DFT results

HSEsol gives nitrogen on the oxygen site (site 2 of 3) in strontium pyroantimonate weberite (1 of 28 replaced) a computed largest energy gap near the Fermi level of 2.272 eV, a computed HOMO-LUMO energy gap ΔEHL of 2.272 eV, a net spin magnetic moment per cell of 1 Bohr magnetons and a largest atomic spin magnetic moment of 0.592 Bohr magnetons. Measurements on undoped Sr2Sb2O7 (weberite, Imma) find a band gap of 4.0 eV.

HSE06 predicts that antimony on the tellurium site in Cs₆OTe₂ (space group #147) (1 of 6 replaced) (remark: doubtful) has a computed largest energy gap near the Fermi level of 1.011 eV and a net spin magnetic moment per cell of 1 Bohr magnetons.

HSE06 gives Ge₇S₂Se₃Te₂ (space group #8) a computed largest energy gap near the Fermi level of 0.364 eV and a computed HOMO-LUMO energy gap ΔEHL of 0.364 eV.

HSE06 gives cesium on the rubidium site in rubidium nickel bromide (Rb₂NiBr₅) (space group #107) (1 of 8 replaced) (remark: doubtful) a computed largest energy gap near the Fermi level of 1.072 eV.

HSE06 predicts that tin on the silicon site in BeAg₂SiS₄ (space group #82) (1 of 5 replaced) has a computed largest energy gap near the Fermi level of 2.942 eV and a computed HOMO-LUMO energy gap ΔEHL of 2.942 eV.

HSE06 gives W substituting for Mg in zinc-blende MgSe (space group F-43m) (1 in 27) a computed largest energy gap near the Fermi level of 1.233 eV, a net spin magnetic moment per cell of 4 Bohr magnetons and a largest atomic spin magnetic moment of 2.650 Bohr magnetons. As measured, undoped MgSe (zinc blende, F-43m) has a band gap of 4.05 eV (300 K).

HSE06 predicts that the neutral bromine vacancy (site 2 of 3) in strontium bismuth bromide (Sr₄BiBr₅) (space group #12) (supercell size: 30 atoms) has a computed largest energy gap near the Fermi level of 0.782 eV, a computed HOMO-LUMO energy gap ΔEHL of 0.782 eV, a net spin magnetic moment per cell of 1 Bohr magnetons and a largest atomic spin magnetic moment of 0.034 Bohr magnetons.

HSE06 gives Sc substituting for La (7-fold site) in La5YO9 (space group P31m) (1 in 10) a computed largest energy gap near the Fermi level of 5.160 eV and a computed HOMO-LUMO energy gap ΔEHL of 5.160 eV.

HSEsol predicts that Mg₂Zn₄SeTe₅ (space group #156) has a computed largest energy gap near the Fermi level of 1.697 eV and a computed HOMO-LUMO energy gap ΔEHL of 1.697 eV.

AM05 predicts that the neutral antimony self-interstitial in Al₅P₃Sb₂ (space group #44) (supercell size: 50 atoms) has a computed largest energy gap near the Fermi level of 0.474 eV and a computed HOMO-LUMO energy gap ΔEHL of 0.000 eV.

HSE12 predicts that beryllium on the magnesium site in magnesium ditelluride (space group #58) (1 of 16 replaced) has a computed largest energy gap near the Fermi level of 1.650 eV and a computed HOMO-LUMO energy gap ΔEHL of 1.650 eV.

r2SCAN-L gives ZrSiC₂ (space group #156) a computed largest energy gap near the Fermi level of 0.911 eV and a computed HOMO-LUMO energy gap ΔEHL of 0.911 eV.

PBEsol+D3(BJ) predicts that the neutral zinc vacancy in magnesium cadmium zinc telluride (Mg₂CdZnTe₄) (space group #121) (supercell size: 32 atoms) (remark: doubtful) has a computed largest energy gap near the Fermi level of 1.543 eV.

HSE06 predicts that titanium on the scandium site in scandium indium aluminum nitride (ScIn₂AlN₄) (space group #38) (1 of 4 replaced) has a computed largest energy gap near the Fermi level of 2.224 eV and a computed HOMO-LUMO energy gap ΔEHL of 0.000 eV.

r2SCANh gives phosphorus on the oxygen site in KO₂Cl (space group #63) (12.5% P doping) a computed largest energy gap near the Fermi level of 2.139 eV, a computed HOMO-LUMO energy gap ΔEHL of 2.139 eV, a net spin magnetic moment per cell of 1 Bohr magnetons and a largest atomic spin magnetic moment of 0.354 Bohr magnetons.

GGA-PBEsol gives titanite-type CaAlSiO₄F a computed largest energy gap near the Fermi level of 5.328 eV and a computed HOMO-LUMO energy gap ΔEHL of 5.328 eV.

r2SCAN+D3(BJ)-ATM predicts that P substituting for N (site 1 of 8) in InGa5Al2N8 (space group Cm) (1 in 16) has a computed largest energy gap near the Fermi level of 1.604 eV and a computed HOMO-LUMO energy gap ΔEHL of 1.604 eV.

revPBE0 gives a neutral yttrium-on-scandium antisite (site 3 of 3) in yttrium scandium nitride (YSc₅N₆) (space group #123) (supercell size: 48 atoms) a computed largest energy gap near the Fermi level of 1.627 eV and a computed HOMO-LUMO energy gap ΔEHL of 1.627 eV.

v2-sregTM gives Sn substituting for Al in Ga3AlPSb3 (space group Pmm2) (1 in 4) a computed largest energy gap near the Fermi level of 0.278 eV and a computed HOMO-LUMO energy gap ΔEHL of 0.000 eV.

r2SCAN+D3(BJ) predicts that bismuth on the antimony site (next to 4 In) in In₅AlP₃Sb₃ (space group #8) (1 of 9 replaced) has a computed largest energy gap near the Fermi level of 0.256 eV and a computed HOMO-LUMO energy gap ΔEHL of 0.256 eV.

HSE06 predicts that selenium on the platinum site in pyrite-type platinum pernitride (1 of 16 replaced) has a computed largest energy gap near the Fermi level of 1.591 eV and a computed HOMO-LUMO energy gap ΔEHL of 1.591 eV.

HSE06 gives vanadium on the silicon site in SiWO₅ (space group #15) (1 of 4 replaced) a computed largest energy gap near the Fermi level of 2.917 eV, a computed HOMO-LUMO energy gap ΔEHL of 0.176 eV, a net spin magnetic moment per cell of 1 Bohr magnetons and a largest atomic spin magnetic moment of 0.219 Bohr magnetons.

HISS+SOC gives gallium aluminum arsenide (Ga₃Al₅As₈) (space group #6) a computed largest energy gap near the Fermi level of 2.228 eV and a computed HOMO-LUMO energy gap ΔEHL of 2.228 eV.

r²SCAN predicts that phosphorus on the sulfur site in FrNa₂AsS₄ (space group #121) (1 of 16 replaced) has a computed largest energy gap near the Fermi level of 0.915 eV and a computed HOMO-LUMO energy gap ΔEHL of 0.915 eV.

r²SCAN predicts that selenium on the indium site in pyrochlore indium disilicate (1 of 8 replaced) (remark: doubtful: the cell isn't fully relaxed) has a computed largest energy gap near the Fermi level of 1.217 eV and a computed HOMO-LUMO energy gap ΔEHL of 1.181 eV.

r2SCANh predicts that cesium carbide (CsC) (space group #62) has a computed largest energy gap near the Fermi level of 4.144 eV and a computed HOMO-LUMO energy gap ΔEHL of 4.144 eV.

M06-2X gives Ag2AlBSe4 (space group I-4) a computed largest energy gap near the Fermi level of 5.061 eV and a computed HOMO-LUMO energy gap ΔEHL of 5.061 eV.

HLE16 predicts that P substituting for O (site 7 of 8) in AgNb3O8 (space group Cm) (1 in 24) (remark: doubtful) has a computed largest energy gap near the Fermi level of 0.620 eV.

HSE06+D3(BJ) predicts that Pb substituting for Bi in Bi2Sb2SeTe5 (space group C2/m) (1 in 6) has a computed largest energy gap near the Fermi level of 0.395 eV and a computed HOMO-LUMO energy gap ΔEHL of 0.000 eV.

DD-r2SCANH gives aluminum on the indium site (site 4 of 5) in In₇GaP₆Sb₂ (space group #8) (1 of 14 replaced) a computed largest energy gap near the Fermi level of 1.129 eV and a computed HOMO-LUMO energy gap ΔEHL of 1.129 eV.

HSE03 gives a neutral F vacancy (3-fold site) in ScNiF5 (space group C2/c) (28-atom cell) (remark: not the ground state) a computed largest energy gap near the Fermi level of 2.730 eV, a computed HOMO-LUMO energy gap ΔEHL of 2.730 eV, a net spin magnetic moment per cell of 7 Bohr magnetons and a largest atomic spin magnetic moment of 1.803 Bohr magnetons.

HSE06 gives antimony on the tellurium site (site 4 of 5) in magnesium cadmium telluride (MgCd₄Te₅) (space group #160) (1 of 20 replaced) (remark: doubtful) a computed largest energy gap near the Fermi level of 1.403 eV.